| Compound | Symmetry | System | Theory | Remark | Result |
|---|---|---|---|---|---|
| Ca2Pt3CuAs4 | C222 | Si substituting for As (site 2 of 3), 1 in 12 | PET-OMAD-S (machine-learned potential) | - | substitution energy -0.61 eV |
| GaSc$_{2}$YO | Cmcm | - | DFT-HSE06 | - | mean density of states in a window of roughly ±0.4 eV centred on E$_{F}$ 0.551 states/eV per atom; energy relative to the composition-weighted average of Y$_{3}$GaO and Sc$_{3}$GaO in their Cmcm forms 59.01 meV atom⁻¹ |
| In$_{3}$Sc$_{2}$ | P4/m | - | SevenNet-0 (machine-learned potential) | - | B$_{0}$ 66 GPa |
| rock-salt lead(II) telluride | - | Nb$_{Pb}$ defect, 1 in 16 | AM05 | doubtful: the moment doesn't fit the electron count, so bands are partly filled on this k-mesh | M$_{tot}$ per cell 2.65 μ_B; largest single-site spin moment (m$_{max}$) 1.781 μ_B |
| Y2Co3Ge | P63/mmc | (10-10) surface, 13.4 Å film | DFT-r2SCAN | - | net spin moment 0.61 Bohr magnetons per atom |
| SnMgSi$_{2}$O$_{6}$ | R3 | 2D sheet, 2 layers | r2SCAN+D3(BJ) | doubtful | E$_{vac}$ − E$_{CBM}$ 0.71 eV |
| Sn$_{6}$GaIn$_{8}$(10$\bar{1}$1) slab | R$\bar{3}$ | 13.6 Å film | DFT-HSE06 | doubtful: it includes the strain energy of another functional's geometry | surface energy per unit area 0.32 J m-2 |
| La2Y2Hf3 | Amm2 | - | DFT-HSE06 | - | V/N 29.3 Å³ per atom |
| Cs2ClF | P4/mmm | - | DFT (LDA) | - | calculated band-gap energy 4.68 eV |
| Ti$_{2}$HfGeO$_{8}$ | Pmm2 | F$_{O}$ defect (site 6 of 8), 1 in 32 | DFT-r2SCAN | doubtful | substitution energy -0.35 eV |
| CaY2GaO | P4/mmm | - | DFT-HSE06 | - | B$_{0}$ 79 GPa |
| Pt$_{2}$S$_{2}$SeTe | Cm | neutral V$_{S}$ defect (site 2 of 4), 36-atom cell | r2SCAN+D3(BJ) | - | mean density of states in a window of roughly ±0.4 eV centred on E$_{F}$ 0.243 states/eV per atom |